Calculated properties

| compound | symmetry | case | functional | remark | result |
|---|---|---|---|---|---|
| L10 FeNi | P4/mmm | - | MS2 | doubtful: it includes the strain energy of another functional's geometry | total energy with respect to the CsCl structure type -158.6 meV atom⁻¹ |
| Al2B2N3Sb | Amm2 | under an applied pressure of 6 GPa | DFT (PBEsol) | - | longest center-to-vertex distance in the B coordination polyhedron 1.451 Å; volume change -6.947 % |